formula; symmetry; system; theory; energy to create one sulfur vacancy on a crystal facet [eV]
Bi3SbS6; P2_1/m; element: S, face: (0 1 0); r2SCAN+rVV10; 0.92